We ran DFT-r2SCAN on Ga (P42/mnm) and found that its width of the energy window where the principal components of Re ε differ in sign is 0.00 eV, its chroma C* is 1, its lightness index L* is 94, its a* is -1, its CIELAB yellow-blue coordinate b* is 1 and its plasma energy (minimum over polarisation directions) is 7.63 eV.